First-principles data

an O vacancy with added S near the interface of amorphous Al2O3 on amorphous InGaZnO4, 0.2 Å into the amorphous InGaZnO4 from interface 1; HSE06 (remark: one site in one model; this method missed its lab check); one third of the trace of the 33S hyperfine tensor A, atom with the most spin, charge state +1 163.0 MHz